Simulation summary

## Pt5Pd2La2Sb (P4/mbm), 121Sb Mössbauer spectroscopy
r2SCAN results
isomer shift at Sb nuclei (InSb standard): 0.92 mm/s
Sb Mössbauer quadrupole coupling constant e²qQ: -5.71 mm/s
main component V_zz of the EFG tensor at Sb: 13.0 ×10²¹ V/m²
Sb-site field-gradient asymmetry parameter: 0.00

## CaNiCu (Cm)
r2SCAN results
number of electrons in occupied 3d states per Ni atom: 9.0
occupied Ni 3d band centre relative to E_F: -1.58 eV
number of electrons in occupied 3d states per Cu atom: 9.8
occupied Cu 3d band centre relative to E_F: -3.13 eV